r2SCAN run on interstitial hydrogen near the interface between GeO2 and Ge(110), 5.6 Å into the amorphous GeO2 from interface 2, bonded to 1 O at charge +1, bonded to 1 O at charge -1 (remark: one site in one model; one charge is only metastable; its rebonding leaves an atom further out short of a bond; the H stays a proton, with its electrons on the stack's own atoms; the same calculation in HSE06 missed its lab check) finished: Et − Ev (+1/0), Ge = 0.50 eV, Et − Ev (+1/-1), Ge = 0.52 eV, Et − Ev (0/-1), Ge = 0.54 eV